Simulation summary

Crystal & Space group & System & Functional & Remark & Result \\
\hline
2H-WSe2 & P63/mmc & O on Se's site next to a vacancy of Se, 2H polytype, at the measured lattice, charge 0, atom: W with 1 O at 2.05 Å and 4 Se at 2.53 to 2.54 Å, 2.1 Å from the defect & HSE06 ΔSCF on r2SCAN geometries & such values missed their lab check, which had only other elements & core-level W 4f binding-energy shift (relative to the perfect crystal) 0.26 eV \\
2H-tungsten disulfide & P63/mmc, No. 194 & Cl incorporated on the S sublattice neighboring a H interstitial defect (Cl(S)–H(i)), 2H polytype, at the measured lattice, charge 0, atom: W with 1 H at 1.62 Å and 5 S at 2.38 to 2.39 Å, 1.6 Å from the defect & r2SCAN ΔSCF & such values missed their lab check, which had only other elements & core-level W 4f binding-energy shift (relative to the perfect crystal) -0.67 eV; initial-state part of the W 4f shift (relative to the perfect crystal) -0.73 eV; final-state (screening) part of the W 4f shift (relative to the perfect crystal) 0.06 eV \\